First-principles data

Within HSE06 hybrid DFT, cubic Ni3SnN (nickel tin nitride) (space group Pm-3m) (remark: without LO-TO splitting) is found to have an ω_max(Γ) of 550 cm⁻¹. Within r2SCAN meta-GGA, Zn2Y2Cu2As3P (space group Cm) (remark: without LO-TO splitting) is found to have an ω_max(Γ) of 287 cm⁻¹.